DFT results

At the DFT-r2SCAN level, AgAu(CN)4 (space group P2/c, No. 13) shows an incompressibility of 21 GPa.

According to DFT-r2SCAN, ScCuPb (space group P6_3mc, No. 186) has an incompressibility of 84 GPa.